Computed values

Y₁₀IrSb₅ [Pmc2₁, No. 26] was studied in r2SCAN+rVV10, where its enthalpy of formation equals -1.08 eV per atom.
Within r2SCAN, KYMo₂O₈ [P3̄m1, No. 164] is found to have an enthalpy of formation of -2.60 eV per atom.
Ra₄CaMn₂MoO₁₂ [R3m, No. 160] was studied in r2SCAN+U, where its enthalpy of formation equals -2.67 eV per atom.
Cs₃Sr₂PbBr₉ [P3̄m1, No. 164] was studied in r2SCAN+rVV10, where its enthalpy of formation equals -1.98 eV per atom.
Within r2SCAN+rVV10, Na3OsBr8 [C222] is found to have an enthalpy of formation of -0.92 eV per atom.
CePmS3 [Pnma] was studied in r2SCAN, where its enthalpy of formation equals -2.41 eV per atom.
Sr₂Au₃Al [Fmmm, No. 69] was studied in r2SCAN, where its enthalpy of formation equals -0.71 eV per atom.
YNiBN [P4/nmm] was studied in r2SCAN, where its enthalpy of formation equals -1.21 eV per atom.
Within r2SCAN+U, RbCr(PO4)2 [P-3] is found to have an enthalpy of formation of -2.23 eV per atom.
CaCdSn [P6̄2m, No. 189] was studied in r2SCAN, where its enthalpy of formation equals -0.58 eV per atom.
Within r2SCAN, ZrCd₃ [Pm3̄m, No. 221] is found to have an enthalpy of formation of -0.14 eV per atom.
Ra2Ni(OH)6 [P21/c] was studied in r2SCAN+U, where its enthalpy of formation equals -1.68 eV per atom.
Within r2SCAN, Ti₂VIr₂CuAl₂ [P4̄m2, No. 115] is found to have an enthalpy of formation of -0.82 eV per atom.
Co₅Ni [Cm, No. 8] was studied in r2SCAN, where its enthalpy of formation equals 0.01 eV per atom.
Nb₄NiSi [P4/mcc, No. 124] was studied in r2SCAN, where its enthalpy of formation equals -0.40 eV per atom.
Sr₃AlV₂O₉ [P3̄m1, No. 164] was studied in r2SCAN+U, where its enthalpy of formation equals -3.05 eV per atom.
Within r2SCAN, Sc₆Zn₃Al [P2₁/m, No. 11] is found to have an enthalpy of formation of -0.31 eV per atom.
BaCuSb₃ [Cmcm, No. 63] was studied in r2SCAN+rVV10, where its enthalpy of formation equals -0.49 eV per atom.
K₄MgPu₃O₁₂ [Im3̄m, No. 229] was studied in r2SCAN+U, where its enthalpy of formation equals -2.54 eV per atom.
Within r2SCAN, LaRh₂P [Cmmm, No. 65] is found to have an enthalpy of formation of -1.12 eV per atom.
Within r2SCAN, Y₂Pd₂Zn₃ [C2/m, No. 12] is found to have an enthalpy of formation of -0.68 eV per atom.
Within r2SCAN, TiRh₃Zn₂ [P4/mmm, No. 123] is found to have an enthalpy of formation of -0.70 eV per atom.
Within r2SCAN, Li₄AgNp₃Se₈ [R3̄m, No. 166] is found to have an enthalpy of formation of -1.47 eV per atom.
Within r2SCAN+rVV10, Cs2ZnCrS4 [Fddd] is found to have an enthalpy of formation of -1.15 eV per atom.
InVMo₂O₈ [P3̄m1, No. 164] was studied in r2SCAN+U, where its enthalpy of formation equals -1.94 eV per atom.
Co₁₄NiGe [Amm2, No. 38] was studied in r2SCAN, where its enthalpy of formation equals 0.02 eV per atom.
Within r2SCAN+U, Ca₃V₂Si₃O₁₂ [P1̄, No. 2] is found to have an enthalpy of formation of -3.19 eV per atom.
Y₂NiGe₂ [C2/m, No. 12] was studied in r2SCAN, where its enthalpy of formation equals -0.89 eV per atom.
Within r2SCAN, SrCd₃Ti₄O₁₂ [Im3̄, No. 204] is found to have an enthalpy of formation of -2.76 eV per atom.
Ni₂RhTe₂ [P2₁/m, No. 11] was studied in r2SCAN, where its enthalpy of formation equals -0.20 eV per atom.
CsCl-type LuHg was studied in r2SCAN, where its enthalpy of formation equals -0.52 eV per atom.
C2H8Fe2N8O7S4 [P-1] was studied in r2SCAN+rVV10, where its enthalpy of formation equals -0.42 eV per atom.